DFT results

formula	space group	functional	remark	mixing energy relative to CsPbCl3 and CsPbI3 in the Pm-3m structure [meV/atom]
tetragonal CsPbICl2	P4/mmm	HSE06	doubtful: it includes the strain energy of another functional's geometry	9.303